HfZrO4 (Pc), Cr on Hf's site, polar orthorhombic phase, Hf and Zr in alternate (001) planes, charge -2, spin 2, about C1 symmetry, nucleus: O with 1 Cr at 2.05 Å, 1 Hf at 2.07 Å and 1 Zr at 2.07 Å, 2.05 Å from the atom with the most spin | HSE06 hybrid DFT | ¹⁷O principal hyperfine coupling constant (smallest in magnitude) 1.76 MHz | intermediate-magnitude principal value of the ¹⁷O hyperfine tensor 2.14 MHz | largest-magnitude principal value of the ¹⁷O hyperfine tensor 3.07 MHz | core spin-polarisation contribution to A_iso(¹⁷O) -0.15 MHz
alpha-Al2O3, chlorine incorporated on the oxygen sublattice neighboring germanium incorporated on the aluminum sublattice, charge -1, spin 1/2, about C1 symmetry, nucleus: O with 4 Al at 1.86 to 1.99 Å, 2.81 Å from the atom with the most spin | HSE06 hybrid DFT | ¹⁷O principal hyperfine coupling constant (smallest in magnitude) -50.0 MHz | intermediate-magnitude principal value of the ¹⁷O hyperfine tensor -50.0 MHz | largest-magnitude principal value of the ¹⁷O hyperfine tensor -66.1 MHz | core spin-polarisation contribution to A_iso(¹⁷O) 3.35 MHz
monoclinic HfO2 (P21/c), Nb on Hf's site next to Si on Hf's site, charge -1, spin 1, about C1 symmetry, nucleus: O with 2 Hf at 2.01 to 2.07 Å and 1 Nb at 2.15 Å, 2.15 Å from the atom with the most spin | HSE06 hybrid DFT | ¹⁷O principal hyperfine coupling constant (smallest in magnitude) -1.49 MHz | intermediate-magnitude principal value of the ¹⁷O hyperfine tensor 2.84 MHz | largest-magnitude principal value of the ¹⁷O hyperfine tensor 5.54 MHz | core spin-polarisation contribution to A_iso(¹⁷O) 1.39 MHz
monoclinic ZrO2 (P21/c), titanium incorporated on the zirconium sublattice neighboring a missing oxygen atom, charge 0, spin 1, on the O site with 3 Zr at a mean 2.09 Å, about C1 symmetry, nucleus: O with 2 Zr at 2.03 to 2.09 Å and 1 Ti at 2.04 Å, 2.04 Å from the atom with the most spin | HSE06 hybrid DFT | ¹⁷O principal hyperfine coupling constant (smallest in magnitude) -0.41 MHz | intermediate-magnitude principal value of the ¹⁷O hyperfine tensor 3.52 MHz | largest-magnitude principal value of the ¹⁷O hyperfine tensor 4.89 MHz | core spin-polarisation contribution to A_iso(¹⁷O) -0.87 MHz
cubic Y2O3 (Ia-3), germanium incorporated on the yttrium sublattice neighboring germanium incorporated on the yttrium sublattice, charge +1, spin 1/2, on the Y site with 6 O at a mean 2.28 Å and the Y site with 6 O at a mean 2.28 Å, about C1 symmetry, nucleus: O with 3 Y at 2.17 to 2.23 Å, 2.6 Å from the atom with the most spin | HSE06 hybrid DFT (remark: this charge is never the stable one) | ¹⁷O principal hyperfine coupling constant (smallest in magnitude) -32.8 MHz | intermediate-magnitude principal value of the ¹⁷O hyperfine tensor -32.8 MHz | largest-magnitude principal value of the ¹⁷O hyperfine tensor -64.0 MHz | core spin-polarisation contribution to A_iso(¹⁷O) 8.14 MHz
B1 MgO, fluorine incorporated on the oxygen sublattice neighboring a missing magnesium atom, charge 0, spin 1/2, about C4v symmetry, nucleus: O with 6 Mg at 2.08 to 2.14 Å, 2.94 Å from the atom with the most spin, mean of 4 alike | HSE06 hybrid DFT (remark: HSE06, which gave the structure, may spread the hole too far) | ¹⁷O principal hyperfine coupling constant (smallest in magnitude) 2.79 MHz | intermediate-magnitude principal value of the ¹⁷O hyperfine tensor 2.82 MHz | largest-magnitude principal value of the ¹⁷O hyperfine tensor -12.0 MHz | core spin-polarisation contribution to A_iso(¹⁷O) 3.96 MHz
HfSiO4 (I41/amd), P on Si's site next to a vacancy of Si, charge 0, spin 1/2, about C1 symmetry, nucleus: O with 2 Hf at 1.94 to 1.97 Å, 2.5 Å from the atom with the most spin | HSE06 hybrid DFT | ¹⁷O principal hyperfine coupling constant (smallest in magnitude) -12.5 MHz | intermediate-magnitude principal value of the ¹⁷O hyperfine tensor -12.6 MHz | largest-magnitude principal value of the ¹⁷O hyperfine tensor -28.8 MHz | core spin-polarisation contribution to A_iso(¹⁷O) 4.09 MHz